## trigonal BaSrZn2SiSn (space group P3m1), neutral zinc on the tin site, 24-atom supercell, elemental reference states
r2SCAN results
formation enthalpy: 1.39 eV

## tetragonal TiAgAl2(110) (space group P4mm), 4.2 Å thick
PBEsol results
work function Φ: 4.11 eV